With HSE06+SOC, we obtain for a sheet of MoS2 a calculated direct gap Eg,dir of 2.259 eV. With HSE06@PBE, we obtain for WHfSi2O8 (space group Imm2) ((001) in-plane biaxial strain of +1%) a calculated direct gap Eg,dir of 1.491 eV.